First-principles data

Q: What does r²SCAN give for Si substituting for Al at the Σ3 (112)[1-10] symmetric tilt grain boundary in CsCl-type RuAl (boundary loaded with 2.29 solute atoms per nm²) (remark: the solute's site lies off the boundary plane)?
A: The minimum Si-Ru distance is 2.49 Å, the minimum Si-Al distance is 2.95 Å, the net atomic charge of the Si solute from Bader analysis is 0.58 e and the grain boundary expansion relative to the clean boundary, measured along the boundary normal is -0.03 Å.